Computed values

Compound, Symmetry, System, Theory, Remark, Result
SSb, P-3m1, "neutral vacancy on the sulfur sublattice (V_S) (site 3 of 3), 36 atoms/cell", DFT-HSE06, -, theoretical energy gap between occupied and unoccupied states 0.188 eV
AlHfNbO₆, P4₂nm, "neutral vacancy on the niobium sublattice (V_Nb), vs. pure elements, 36 atoms/cell", DFT-r2SCAN, -, E_f 17.04 eV
C₃Ge₄Si₇, P1, "gallium-on-silicon substitution (Ga_Si) (site 6 of 7), on 1 of 14 sublattice sites", DFT-r2SCAN, -, DOS within ~0.4 eV of EF 0.074 states/eV per atom
Ge₉Si₅, Cm, "neutral vacancy on the germanium sublattice (V_Ge) (site 3 of 9), 42-atom cell, Si-rich growth conditions", MACE-MPA-0 (machine-learned potential), -, E_f 2.20 eV
Ga₃Mg, Pm-3m, -, BEEF-vdW, doubtful: it includes the strain energy of another functional's geometry, E_f -0.06 eV/atom
CuRh₅, C2/m, "(110)-oriented surface, 6.8 Å thick", AM05, -, DOS within ~0.2 eV of EF 1.827 states/eV per atom
Br₄GeLa₄Si, P2/m, -, MACE-MPA-0+D3(BJ) (machine-learned potential), -, bulk modulus B0 21 GPa
Cu₈Ru₃, C2/m, "silver-on-ruthenium substitution (Ag_Ru) (next to 11 Cu and 1 Ru), on 1 of 9 sublattice sites", HISS, -, DOS within ~0.4 eV of EF 0.421 states/eV per atom
As₃In₄Sb, I-42m, "neutral vacancy on the arsenic sublattice (V_As) (site 1 of 2), 32 atoms/cell", DFT-HSE06, -, theoretical largest gap near EF 0.371 eV; theoretical energy gap between occupied and unoccupied states 0.000 eV
LiC₂HO₂, P-1, "(110)-oriented surface, 8.9 Å thick", DFT-HSE06, -, theoretical electronic band gap 4.61 eV
Ca₄MgTe₅, R-3m, "(11-20)-oriented surface, 4.4 Å thick", DFT-HSE06, -, mean nearest-neighbour distance 2.929 Å; extent of the slab's atomic coordinates along the surface normal 2.632 Å; minimum distance between any two atoms 2.741 Å
Ca2AgIn8, P4/mmm, "neutral Ca vacancy, 33-atom cell", DFT-r2SCAN, -, DOS within ~0.4 eV of EF 0.407 states/eV per atom